Computed values

Calculations on a neutral Ag vacancy in AgZn2InTe4 (I-42m) (Ag-rich) with r2SCAN+rVV10 yield a defect formation energy of 0.6 eV.
Calculations on a neutral Cu vacancy in CuBS2 (I-42d, tetragonal) (μ_Cu at the Cu-rich limit) with r²SCAN yield a defect formation energy of 0.4 eV.
Calculations on a neutral O vacancy in Cu5LiB12O24 (I-4, tetragonal) (μ_O at the O-rich limit) with r²SCAN yield a defect formation energy of 0.9 eV.
With r²SCAN, we obtain for a neutral Se vacancy in SnCdCu2Se4 (Pmn21, orthorhombic) (μ_Se at the Se-rich limit) a defect formation energy of 1.9 eV.